DFT results

* Sr2DyRuO6 [P21/c], at 300 kelvin: DFT (r2SCAN) frequency below which heat is carried (50%) 60 cm-1, frequency below which heat is carried (90%) 165 cm-1
* Mg2TiSnO6 [R3], at 600 K: DFT (r2SCAN) median free path (heat carriers) 29 nm, median speed (heat carriers) 4.3 km/s, median lifetime (heat carriers) 5.2 ps
* kesterite copper zinc tin selenide, p-type conduction: r2SCAN + spin-orbit coupling (remark: The undoped crystal's own electrons and holes change the coefficient by 10 μV/K or more up to 10¹⁹ per cm³ at 300 K, up to 10²⁰ at 600 K and up to 10²⁰ at 900 K, and the second set's often at heavier doping and lower temperature too. Those values, of which some even have their sign reversed, hang on the gap, and on giving electrons and holes the same relaxation time. r2SCAN usually makes a gap too narrow. HSE06 gives these bands a gap of 0.75 eV) Seebeck coefficient at 600 K (doping 1e+18 per cm³) -65 μV/K, Seebeck coefficient at 600 K (doping 1e+19 per cm³) 87 μV/K, Seebeck coefficient at 600 K (doping 1e+20 per cm³) 254 μV/K, Seebeck coefficient at 600 K (doping 1e+21 per cm³) 117 μV/K
* Sc2O2Te [I4/mmm], electron transport: r2SCAN + spin-orbit coupling (remark: The undoped crystal's own electrons and holes change the coefficient by 10 μV/K or more up to 10¹⁸ per cm³ at 300 K, up to 10²⁰ at 600 K and up to 10²⁰ at 900 K, and the second set's often at heavier doping and lower temperature too. Those values, of which some even have their sign reversed, hang on the gap, and on giving electrons and holes the same relaxation time. r2SCAN usually makes a gap too narrow. HSE06 gives these bands a gap of 0.55 eV) highest power factor over relaxation time (300 K) 10 ×10¹⁰ W/(m K² s), highest power factor over relaxation time (600 K) 20 ×10¹⁰ W/(m K² s), highest power factor over relaxation time (900 K) 28 ×10¹⁰ W/(m K² s)
* 2H-plumbous iodide, at 300 kelvin: r2SCAN+rVV10 frequency below which heat is carried in 100 nm grains (50%) 25 cm-1, frequency below which heat is carried in 100 nm grains (90%) 87 cm-1
* fangite (Tl3AsS4): r2SCAN+rVV10 rms displacement along one axis at 298 K (Tl) 0.182 Å, rms displacement along one axis at 298 K (As) 0.131 Å, rms displacement along one axis at 298 K (S) 0.159 Å
* RbGdTe4 [P4/nbm]: r2SCAN+rVV10 mean phonon frequency (Rb) 71 cm-1, mean phonon frequency (Gd) 98 cm-1, mean phonon frequency (Te) 96 cm-1
* TiGeO4 [Cmmm]: DFT (r2SCAN) strongest Raman line 639 cm-1, strongest Raman line percent of area 56, strongest Raman line efficiency 390 ×10⁻⁹ per cm per sr, total Raman efficiency 710 ×10⁻⁹ per cm per sr, mean electronic permittivity 5.38
* Sr3B2S6 [C2/c], electron transport: r2SCAN + spin-orbit coupling Seebeck coefficient at 900 K (doping 1e+18 per cm³) -747 μV/K, Seebeck coefficient at 900 K (doping 1e+19 per cm³) -549 μV/K, Seebeck coefficient at 900 K (doping 1e+20 per cm³) -350 μV/K, Seebeck coefficient at 900 K (doping 1e+21 per cm³) -154 μV/K
* Mg3MnSe4 [Pmn21], at 300 K: r2SCAN+rVV10 lattice thermal conductivity within one 100 nm grain (a) 5.8 W/(m K), lattice thermal conductivity within one 100 nm grain (b) 5.7 W/(m K), lattice thermal conductivity within one 100 nm grain (c) 6.7 W/(m K)
* KLi3PbO4 [P-1], electrons: r2SCAN + spin-orbit coupling Seebeck coefficient at 600 K (doping 1e+18 per cm³) -504 μV/K, Seebeck coefficient at 600 K (doping 1e+19 per cm³) -308 μV/K, Seebeck coefficient at 600 K (doping 1e+20 per cm³) -134 μV/K, Seebeck coefficient at 600 K (doping 1e+21 per cm³) -37 μV/K
* Ba2Ca(BO3)2 [C2/m], electrons: HSE06 + spin-orbit coupling Seebeck coefficient at 600 K (doping 1e+18 per cm³) -556 μV/K, Seebeck coefficient at 600 K (doping 1e+19 per cm³) -359 μV/K, Seebeck coefficient at 600 K (doping 1e+20 per cm³) -174 μV/K, Seebeck coefficient at 600 K (doping 1e+21 per cm³) -52 μV/K